NiAs-type AlP by HSE06 -> density of states within about 0.4 eV of the Fermi energy 0.115 states/eV per atom
In2Pd (Fm-3m) by LDA (remark: doubtful) -> density of states within about 0.4 eV of the Fermi energy 0.327 states/eV per atom